- W8Ir2PtC7 [P-6m2]: r²SCAN, for its lowest face surface formation energy per unit area 1.75 J/m², work function Φ 5.00 eV
- Hf5In2B8 [P-6m2, hexagonal]: r2SCAN meta-GGA G-modulus 103 GPa, elastic modulus 260 GPa
- Ti2TaO6 [C2/m, monoclinic]: r²SCAN+U magnetic moment per atom 0.00 Bohr magnetons per atom
- Sr2Al3O6 [I-43m], (310) surface: r2SCAN meta-GGA (remark: may be polar) γ_surf 1.17 J/m²